{"formula": "monoclinic ZrO2", "sg": "P21/c", "case": "Cu on Zr's site, charge 0, spin 1/2, about C1 symmetry, nucleus: Zr with 7 O at 2.08 to 2.18 Å, 2.08 Å from the atom with the most spin", "xc": "r2SCAN on HSE06 geometries", "remark": "hardly checked against measurements for such a metal; the isotropic part is numerically unsure by about 3 MHz; the isotropic part lacks core polarization; in a test radical the isotropic part was over 25% off the all-electron value", "isotropic component of the ⁹¹Zr hyperfine tensor [MHz]": 13.2}